With MACE-MPA-0 (machine-learned potential), we obtain for VTa2C3 [P-3m1] a bulk modulus of 333 GPa.

With PBEsol, we obtain for HgZnS2 [P3m1] a bulk modulus of 67 GPa.

Calculations on a freestanding sheet of HfSeTe (+6% biaxial strain in its plane) with PW91 (remark: doubtful) yield an ionization energy of 5.38 eV.

With r²SCAN, we obtain for TiNbC2 [Fd-3m] a density of 6.380 g/cm³, a mean distance to the nearest neighbour of 2.198 Å and a lattice constant a of 8.821 Å.